First-principles data

DFT-PBE predicts that Dy2Sm3Mn3C (P63/mcm) has a cell length a of 8.741 Å and a unit-cell parameter c of 6.435 Å.
r2SCAN0 gives O₆SnSr₂Ti (P4/mmm, #123) (P4/mmm configuration, 33% heteroatomic pairs) (remark: doubtful: it includes the strain energy of another functional's geometry) a total energy with respect to the Fm3̄m-ordered phase of 10.22 meV per atom.
rev-vdW-DF2 predicts that Ba2ZrTiO6 (Amm2) (+1.5% biaxial strain in the (001) plane) has a m_e* of 0.75 m0.
DFT-r2SCAN gives In2ScAlO4 (P-3m1) (remark: doubtful) a G_Hill of 73.47 GPa, an isotropic Young's modulus in the Voigt–Reuss–Hill (VRH) scheme of 187.5 GPa, a C11 of 251.0 GPa, a C12 of 91.68 GPa, a C13 of 48.35 GPa and a C33 of 386.9 GPa.